DFT results

Within r²SCAN, CaGa$_2$C$_2$ [P2/m] (remark: doubtful) is found to have a formation enthalpy of 0.40 eV per atom.

Within r²SCAN, Ta$_2$W$_2$Mo$_3$ [C2/m] (-2.4% biaxial strain in the (001) plane) is found to have a lattice parameter a of 17.88 angstrom, a lattice parameter b of 4.409 angstrom, a unit cell dimension c of 2.866 angstrom, a crystallographic density D$_x$ of 15.04 g/cm^3, a ⟨d$_{NN}$⟩ of 2.703 angstrom and a min. Ta–1NN distance of 2.704 angstrom.